First-principles data

With r2SCAN+rVV10, we obtain for tetrakis(tert-butoxo)hafnium adsorbed on a full inhibitor layer of acetylacetone (enol) (bound by Hacac → C5H7O2* + ½ H2; 2.7 per nm²) on Cu (111), bare (simulation cell cross-section 1.48 nm²) (remark: the inhibitors move aside, over an unknown barrier) a d_min(H_molecule–Cu_surface) of 2.69 Å, an elevation of the precursor's Hf above the highest non-hydrogen atom of the undisturbed layer of 2.8 Å and an adsorbate net charge from Bader analysis of -0.04 e.